Computed values

Formula & Symmetry & System & Theory & Remark & Result & observed \\
\hline
Rh & - & (0001)-cut slab, ~13 Å thick & EV93 & - & vacuum work function 4.41 eV & - \\
RbKS & #62 & rubidium-site calcium, 1 out of 8 & DFT (r2SCAN) & - & unit-cell parameter a 8.096 Å; length of lattice vector b 5.061 Å; cell length c 9.618 Å; avg. dopant–NN distance (11 neighbors) 3.601 Å; per-atom volume change ΔV/V$_{0}$ 0.930 % & - \\
Hf$_{7}$TiTa$_{4}$Fe$_{4}$ & #12 & - & DFT (PBEsol) & doubtful: it relaxed to a cell whose proportions differ from the given one's by over 8% & cell volume per atom 16.9 A^3/atom & - \\
Nb$_{3}$W$_{2}$Mo$_{2}$ & #166 & - & hybrid DFT (HSE06) & - & computed VBM–CBM gap 0.00 eV & - \\
Ca4Ag2CN & Amm2 & - & PET-MAD-S 1.6 (machine-learned potential) & - & compression modulus 48 GPa & - \\
scheelite-type LuVO$_{4}$ & #88 & vanadium-site lanthanum, with 25% lanthanum & hybrid DFT (HSE06) & doubtful & computed maximum bandgap in the neighbourhood of the Fermi energy 2.245 eV & undoped LuVO4 (I41/amd): band gap = 3.8 eV (single crystal) \\
W$_{2}$Mo (001) surface & #63 & film thickness 4.5 Å & DFT (PBEsol) & doubtful & electronic density of states near the Fermi level (within about 0.2 eV) 0.947 states/eV per atom & - \\
In$_{5}$GaAs$_{3}$Sb$_{3}$ & #8 & neutral gallium interstitial, 36-atom supercell & DFT (LDA) & - & computed HOMO-LUMO energy gap ΔE$_{HL}$ 0.000 eV & - \\
K2SnF6 & P-3m1 & - & DFT (LDA) & - & computed VBM–CBM gap 5.56 eV & - \\
Nb$_{5}$IrRh$_{4}$ (110) surface & #123 & film thickness 6.0 Å & DFT (PBEsol) & - & vacuum work function 4.50 eV & - \\
LiBaBiI5Cl & P1 & - & DFT (PBEsol) & - & average electron effective mass 0.53 m_e & - \\
Zr$_{2}$NiGe$_{2}$ & #12 & nickel-site cobalt, 1 out of 6 & vdW-DF-C09 & - & electronic density of states near the Fermi level (within about 0.4 eV) 0.538 states/eV per atom & - \\
SrZn2InGa & I4mm & - & PET-OMat-S (machine-learned potential) & without LO-TO splitting & highest Γ-point phonon frequency 172 cm⁻¹ & - \\
TiCrC & R3m & (11-20) surface, 5.9 Å film & DFT (PBEsol) & - & electronic density of states near the Fermi level (within about 0.2 eV) 0.874 states/eV per atom & - \\
CoIn$_{6}$Bi$_{2}$ (10$\bar{1}$0) surface & #189 & film thickness 20.7 Å & r²SCAN+rVV10 & - & vacuum work function 4.32 eV & - \\
Ti$_{5}$WMn$_{4}$ & #123 & neutral missing titanium atom (8-fold site), 40-atom cell, chemical potentials of the pure elements & PET-OMat-S (machine-learned potential) & - & ΔE$_{f}$ 3.60 eV & - \\
Bi8Te3 & C2/m & - & HSE03 & - & computed HOMO-LUMO energy gap ΔE$_{HL}$ 0.050 eV & - \\
Zr$_{3}$CoAl$_{3}$Sn$_{2}$ & #157 & neutral missing aluminum atom, 27-atom cell, chemical potentials of the pure elements & MACE-MPA-0 (machine-learned potential) & - & ΔE$_{f}$ 1.68 eV & - \\
Ta$_{6}$Nb$_{5}$ & #12 & - & vdW-DF3-opt1 & - & computed VBM–CBM gap 0.00 eV & - \\
SrAuIn (010) surface & #62 & film thickness 7.1 Å & DFT (LDA) & - & electronic density of states near the Fermi level (within about 0.2 eV) 0.760 states/eV per atom & - \\
TiMoMn4 & F-43m & neutral Ti-on-Mo antisite, 24-atom cell, from the pure elements & PET-OMat-S (machine-learned potential) & - & ΔE$_{f}$ -0.72 eV & - \\
SnGe$_{11}$ & #21 & neutral missing germanium atom (site 2 of 5), supercell size: 24 atoms, chemical potential limit: Sn-rich & DFT (PBEsol) & - & ΔE$_{f}$ 2.28 eV & - \\
KCdBiCl$_{6}$ & #149 & neutral chlorine interstitial, 27-atom cell, chemical potentials of the pure elements & mBEEF & doubtful: it includes the strain energy of another functional's geometry & ΔE$_{f}$ 0.95 eV & - \\
Ca3Pd4Bi2 & C2/m & (110) surface, 8.4 Å film & DFT (r2SCAN) & - & electronic density of states near the Fermi level (within about 0.2 eV) 0.442 states/eV per atom & - \\
MgAu6 & P4/mmm & neutral Au vacancy (8-fold site), 28-atom cell, Mg-rich & vdW-DF-cx & doubtful: it includes the strain energy of another functional's geometry & ΔE$_{f}$ 1.02 eV & - \\
CaLaPd$_{4}$Ga$_{2}$ & - & (11$\bar{2}$0)-cut slab, ~9 Å thick, outermost Ca replaced by Ba & DFT (PBEsol) & - & electronic density of states near the Fermi level (within about 0.2 eV) 0.589 states/eV per atom & - \\
LiC$_{2}$HO$_{2}$ (010) surface & #2 & film thickness 14.1 Å & DFT (PBEsol) & - & CBM depth below vacuum 3.36 eV & - \\
Ag5Al4 & I4/mmm & - & DFT (LDA) & - & electronic density of states near the Fermi level (within about 0.4 eV) 0.349 states/eV per atom & - \\
TiVGe (001) surface & #129 & film thickness 21.0 Å & r²SCAN+D3(BJ) & - & net magnetization 0.18 Bohr magnetons per atom & - \\
Li$_{2}$BaCaP$_{2}$ (11$\bar{2}$0) surface & #164 & film thickness 6.6 Å & SCAN+rVV10 & - & ionization potential 3.52 eV & - \\
ordered Ta$_{1.5}$Nb$_{0.5}$Mn & - & (110)-cut slab, ≈9-Å-thick layer, film plane {110} in the underlying cubic frame, outermost Mn exchanged for Re & hybrid DFT (HSE06) & - & vacuum work function 4.80 eV & - \\
KAuS$_{3}$ (001) surface & #15 & film thickness 6.9 Å & AM05 & - & computed VBM–CBM gap 2.01 eV & - \\